DFT-PBEsol gives PtTiSiGe [Pmc2_1] ((001) in-plane biaxial strain of +4.5%) (remark: doubtful: it relaxed to a cell whose proportions differ from the given one's by over 8%) a V/N of 16.0 Å^3/atom.

DFT-PBE predicts that ScMn4Ga4Al4 [I4/mmm] has a formation energy per atom of -0.29 eV per atom.